First-principles data

formula  space group  system  theory  remark  result  expt.
CaZnV2O7  C2  -  PET-OMAD-S (machine-learned potential)  without LO-TO splitting  ω_max(Γ) 890 1/cm  -
Si3As4  P-43m  -  GW (G0W0@PBE)  -  calculated energy band gap 0.78 eV  -
CoAgBi6  R-3  -  PET-OMat-S (machine-learned potential)  -  enthalpy of formation 0.15 eV per atom  -
GaB2P3  Imm2  -  DFT (PBEsol)  -  volume per atom 14.0 Å³/atom  -
MoLaN3  P21/m  +1% biaxial strain in the (001) plane  DFT (PBEsol)  -  strain energy E_s 1.928 meV atom⁻¹; average in-plane normal stress (+ tensile, − compressive) 1.947 GPa  -
RbCsO8BrCl  R3m  -  MACE-MPA-0+D3(BJ) (machine-learned potential)  -  volume per atom 19.2 Å³/atom  -
FeLaO3  Imma  -  r2SCAN meta-GGA  -  total magnetic moment per atom 0.99 μB per atom  FeLaO3 (orthorhombic perovskite, Pnma): saturation moment per atom = 0.0088 μB (single crystal, in a saturating field, weak ferromagnetic moment of canted antiferromagnet, bulk)
cubic CaSiO3 perovskite  -  at 6 GPa  r2SCAN meta-GGA  -  harmonic mean of the directional hole effective masses 0.872 m_0  -
Ni4PdTi  F-43m  -1.2% uniaxial strain along [001]  r2SCAN meta-GGA  -  crystal density 9.049 g cm⁻³; ⟨d_NN⟩ 2.449 angstrom; d_min(Ti–first shell) 2.708 angstrom; longest Ti–X distance (X = first-shell neighbor) 2.852 angstrom; average lateral strain 0.382 %  -
CuS2C2O6F6  P-1  -1.5% uniaxial strain along [010]  rev-vdW-DF2  -  maximum site-projected spin moment 0.659 Bohr magnetons; strain energy E_s 0.592 meV atom⁻¹; uniaxial tensile stress (negative in compression) -0.480 GPa  -
TiZrHf2Si4  Pm  -  r2SCAN meta-GGA  -  d_min(Zr–first shell) 2.714 angstrom; longest Zr–X distance (X = first-shell neighbor) 2.890 angstrom  -
Bi3La4Te  P2/c  -1% biaxial strain in the (100) plane  r2SCAN meta-GGA  -  density of electronic states g(E) within roughly 0.4 eV on either side of the Fermi level 0.348 states/eV per atom; strain energy E_s 1.795 meV atom⁻¹; average in-plane normal stress (+ tensile, − compressive) -0.796 GPa  -